When tetragonal HfOSe (space group P4/nmm) (-2.25% biaxial strain in the (110) plane) is calculated with HSE06, the length of lattice vector a is 3.599 angstrom, the unit-cell parameter c is 6.490 angstrom, the crystallographic density D$_x$ is 10.81 g cm⁻³, the average nearest-neighbour interatomic distance is 2.368 angstrom, the minimum first-shell distance around Se is 2.772 angstrom and the longest Se–X distance (X = first-shell neighbor) is 3.083 angstrom.
When BaSiOSe2 (space group P212121) (on the lattice of SrSiOSe2) is calculated with r2SCANh, the calculated smallest direct gap is 3.896 eV.
When Ag2Cu2TiS4 (space group I-42m) is calculated with PBEsol, the minimum optical phonon frequency ω$_{min}$ at the Γ point (imaginary modes negative) is 51.69 1/cm, the direction-averaged optical dielectric constant is 8.429 and the static refractive index n(0) averaged over directions is 2.903.
When rhombohedral Co$_3$Ni$_4$ (space group R3) (+1.5% shear strain between [1-100] and [0001]) is calculated with PBEsol+DMFT, the highest long-lived on-site d-electron moment in the paramagnetic (PM) phase is 0.987 μ_B, the largest unscreened (instantaneous) d-shell local moment is 1.665 μ_B and the quasiparticle mass renormalisation is 2.380.
When triclinic C$_{16}$H$_{15}$ (space group P$\bar{1}$) (at 2 GPa) is calculated with r2SCAN+D3(BJ) (remark: without LO-TO splitting), the highest-frequency Γ mode without LO–TO splitting is 3213 1/cm.
When tetragonal Ba$_3$Bi$_2$O$_7$ (space group I4/mmm) (+3% biaxial strain in the (001) plane) is calculated with MACE-MPA-0 (machine-learned potential), the cell volume per atom is 19.2 Å³ per atom.
When orthorhombic SnPbGe$_4$Si$_{10}$ (space group Amm2) (-0.75% biaxial strain in the (010) plane) is calculated with GLLB-SC, the calculated E$_g$ is 0.62 eV.
When tetragonal NbRu$_3$ (space group I4/mmm) (-1.2% uniaxial strain along [001]) is calculated with LDA, the D(E) averaged from about 0.2 eV below to about 0.2 eV above E$_F$ is 1.091 states/eV per atom, the avg. Fermi velocity v$_F$ is 4.320 10⁵ m/s, the energy difference ΔE with respect to the unstrained lattice is 1.980 meV atom⁻¹ and the uniaxial stress (+ tensile, − compressive) is -3.250 GPa.
When hexagonal Zr$_6$NiGe$_2$ (space group P$\bar{6}$2m) is calculated with SevenNet-l3i5 (machine-learned potential), the minimum optical phonon frequency ω$_{min}$ at the Γ point (imaginary modes negative) is 94.43 1/cm.
We ran PBEsol on monoclinic CsAlTe$_2$ (space group C2/c) and found that its directionally averaged hole effective mass (harmonic mean) is 0.757 mₑ, its isotropic shear modulus μ (Hill approximation) is 5.99 GPa, its Hill Young's modulus E$_H$ is 15.38 GPa, its Poisson's ratio ν$_H$ in the Hill approximation is 0.285 and its polycrystalline longitudinal sound velocity is 2.132 km s⁻¹.
We ran r2SCAN+rVV10 on orthorhombic RePd$_5$ (space group Cmmm) and found that its cell volume per atom is 14.6 Å³ per atom.
We ran PET-OMAD-S (machine-learned potential) on hexagonal Ta$_{12}$AlSi$_5$C$_6$ (space group P$\bar{6}$2m) (remark: without LO-TO splitting) and found that its highest-frequency Γ mode without LO–TO splitting is 671 1/cm.